First-principles data

(11-20) Ga5As4Sb surface in R3m, No. 160, thickness t = 8.1 Å
functional: PBEsol
mean nearest-neighbour (NN) spacing: 2.460 Å
extent of the slab's atomic coordinates along the surface normal: 7.286 Å
smallest interatomic separation: 2.423 Å

(010) WMo2Si6 surface in Immm, No. 71, thickness t = 7.8 Å
functional: PBEsol
mean nearest-neighbour (NN) spacing: 2.525 Å
extent of the slab's atomic coordinates along the surface normal: 6.291 Å
smallest interatomic separation: 2.505 Å

Nb3Ga2 in P4/mbm, (100) surface, 3.5 Å film
functional: PBE
mean nearest-neighbour (NN) spacing: 2.713 Å
extent of the slab's atomic coordinates along the surface normal: 2.437 Å
smallest interatomic separation: 2.712 Å

(110) AuSn4 surface in Ccce, No. 68, thickness t = 5.7 Å
functional: LDA
mean nearest-neighbour (NN) spacing: 2.736 Å
extent of the slab's atomic coordinates along the surface normal: 4.604 Å
smallest interatomic separation: 2.716 Å

(11-20) TiP-type HfAs surface in P6_3/mmc, No. 194, thickness t = 9.4 Å
functional: PBEsol
mean nearest-neighbour (NN) spacing: 2.593 Å
extent of the slab's atomic coordinates along the surface normal: 8.013 Å
smallest interatomic separation: 2.531 Å

(11-20) InGa2AlSb4 surface in R3m, No. 160, thickness t = 4.4 Å
functional: r²SCAN
mean nearest-neighbour (NN) spacing: 2.635 Å
extent of the slab's atomic coordinates along the surface normal: 3.109 Å
smallest interatomic separation: 2.600 Å

WPBr in R3m, No. 160, nanosheet, 1L
functional: PBE+D3(BJ)
mean nearest-neighbour (NN) spacing: 2.513 Å
thickness excluding van der Waals radii: 3.465 Å
unit-cell parameter a: 3.219 Å

(10-10) In3AlGa2N6 surface in P31m, No. 157, thickness t = 15.2 Å
functional: PBE
mean nearest-neighbour (NN) spacing: 1.975 Å
extent of the slab's atomic coordinates along the surface normal: 13.95 Å
smallest interatomic separation: 1.873 Å

PdPtAsI in R3m, sheet, 1 layer
functional: PBE+D3(BJ)
mean nearest-neighbour (NN) spacing: 2.556 Å
thickness excluding van der Waals radii: 3.641 Å
unit-cell parameter a: 3.962 Å

PbBi, (010)-oriented film, thickness: approx. 13 Å, indexing: ordered cell, substitution: Sn for outermost Pb
functional: PBEsol
mean nearest-neighbour (NN) spacing: 3.230 Å
thickness excluding van der Waals radii: 11.00 Å
distance from a substituent to the closest unsubstituted atom of the slab: 3.302 Å

(110) α-molybdenum disilicide surface in I4/mmm, No. 139, thickness t = 4.6 Å
functional: PBE
mean nearest-neighbour (NN) spacing: 2.523 Å
extent of the slab's atomic coordinates along the surface normal: 2.224 Å
smallest interatomic separation: 2.523 Å

InSbTe3 in R3m, No. 160, nanosheet, 2 monolayers
functional: PBE+D3(BJ)
mean nearest-neighbour (NN) spacing: 2.972 Å
thickness excluding van der Waals radii: 16.90 Å
mean spacing of neighbouring layers: 9.804 Å

NiAl2 in P-3m1, (11-20) surface, 4.2 Å film
functional: PBEsol
mean nearest-neighbour (NN) spacing: 2.426 Å
extent of the slab's atomic coordinates along the surface normal: 2.948 Å
smallest interatomic separation: 2.377 Å

Mg2SnS3 in P-3m1, (10-10) surface, 6.6 Å film
functional: r²SCAN
mean nearest-neighbour (NN) spacing: 2.431 Å
extent of the slab's atomic coordinates along the surface normal: 7.174 Å
smallest interatomic separation: 2.391 Å

(11-20) ZrTiVN3 surface in P3m1, No. 156, thickness t = 6.1 Å
functional: PBEsol
mean nearest-neighbour (NN) spacing: 1.987 Å
extent of the slab's atomic coordinates along the surface normal: 4.656 Å
smallest interatomic separation: 1.873 Å

(001) zirconium disilicide surface in Cmcm, No. 63, thickness t = 11.0 Å
functional: PBEsol
mean nearest-neighbour (NN) spacing: 2.527 Å
extent of the slab's atomic coordinates along the surface normal: 9.387 Å
smallest interatomic separation: 2.372 Å

Ni3Ga2Sb2 in C2/m, (001) surface, 10.3 Å film
functional: PBE
mean nearest-neighbour (NN) spacing: 2.429 Å
extent of the slab's atomic coordinates along the surface normal: 7.685 Å
smallest interatomic separation: 2.362 Å

(100) BiSbSe3 surface in Pnma, No. 62, thickness t = 11.6 Å
functional: PBE
mean nearest-neighbour (NN) spacing: 2.719 Å
extent of the slab's atomic coordinates along the surface normal: 11.88 Å
smallest interatomic separation: 2.590 Å

Mo2N in P63/mmc, (10-10) surface, 7.5 Å film
functional: PBE
mean nearest-neighbour (NN) spacing: 2.124 Å
extent of the slab's atomic coordinates along the surface normal: 5.491 Å
smallest interatomic separation: 2.083 Å

Ga2SeS in R3m, sheet, 3 layers
functional: PBE+D3(BJ)
mean nearest-neighbour (NN) spacing: 2.419 Å
thickness excluding van der Waals radii: 20.44 Å
mean spacing of neighbouring layers: 7.849 Å

MgSc2Al, (110) film, about 7 Å thick, with Cd for the outermost Mg
functional: PBEsol
mean nearest-neighbour (NN) spacing: 2.949 Å
thickness excluding van der Waals radii: 4.921 Å
distance from a substituent to the closest unsubstituted atom of the slab: 2.964 Å

TiNiSi2, (100)-oriented film, thickness: approx. 8 Å, indexing: ordered cell, substitution: Hf for outermost Ti
functional: PBEsol
mean nearest-neighbour (NN) spacing: 2.391 Å
thickness excluding van der Waals radii: 6.030 Å
distance from a substituent to the closest unsubstituted atom of the slab: 2.581 Å

MnFe2 in P-3m1, (0001) surface, 9.5 Å film
functional: PBEsol
remark: doubtful
mean nearest-neighbour (NN) spacing: 2.252 Å
extent of the slab's atomic coordinates along the surface normal: 8.459 Å
smallest interatomic separation: 2.107 Å

HfSeS in P3m1, No. 156, nanosheet, 4 monolayers
functional: PBE+D3(BJ)
mean nearest-neighbour (NN) spacing: 2.585 Å
thickness excluding van der Waals radii: 21.04 Å
mean spacing of neighbouring layers: 5.974 Å

(111) antifluorite sodium oxide surface, thickness t = 19.2 Å
functional: PBEsol
mean nearest-neighbour (NN) spacing: 2.395 Å
extent of the slab's atomic coordinates along the surface normal: 17.59 Å
smallest interatomic separation: 2.394 Å

calcium, (110)-oriented film, thickness ≈ 14 Å, Sr substituted for the outermost Ca
functional: PBEsol
mean nearest-neighbour (NN) spacing: 3.820 Å
thickness excluding van der Waals radii: 11.92 Å
distance from a substituent to the closest unsubstituted atom of the slab: 3.979 Å

PtPdSi4 in R-3m, (11-20) surface, 8.7 Å film
functional: PBE
mean nearest-neighbour (NN) spacing: 2.504 Å
extent of the slab's atomic coordinates along the surface normal: 6.549 Å
smallest interatomic separation: 2.458 Å

W2Co2CSe in Pmn21, (100) surface, 5.7 Å film
functional: PBEsol
mean nearest-neighbour (NN) spacing: 2.037 Å
extent of the slab's atomic coordinates along the surface normal: 4.768 Å
smallest interatomic separation: 1.798 Å

(001) Ir2Al9 surface in P2_1/c, No. 14, thickness t = 8.7 Å
functional: PBE
mean nearest-neighbour (NN) spacing: 2.500 Å
extent of the slab's atomic coordinates along the surface normal: 8.189 Å
smallest interatomic separation: 2.455 Å

(311) strontium hexaboride surface in Pm-3m, No. 221, thickness t = 6.3 Å
functional: r²SCAN
mean nearest-neighbour (NN) spacing: 1.834 Å
extent of the slab's atomic coordinates along the surface normal: 5.517 Å
smallest interatomic separation: 1.579 Å

(110) half-Heusler LuNiSb surface in F-43m, No. 216, thickness t = 6.6 Å
functional: PBEsol
mean nearest-neighbour (NN) spacing: 2.593 Å
extent of the slab's atomic coordinates along the surface normal: 4.623 Å
smallest interatomic separation: 2.530 Å

(001) Fe2CoNi surface in Cmcm, No. 63, thickness t = 8.1 Å
functional: PBEsol
mean nearest-neighbour (NN) spacing: 2.375 Å
extent of the slab's atomic coordinates along the surface normal: 6.260 Å
smallest interatomic separation: 2.342 Å